DFT results

compound & case & method & shortest bond from adsorbate Al to surface Ni [Å] \\
\hline
AlMeCl2 adsorbed on bare NiAl(110) & coverage 1.08 × 10¹⁴ cm⁻², molecular state & rev-vdW-DF2 & 2.38 \\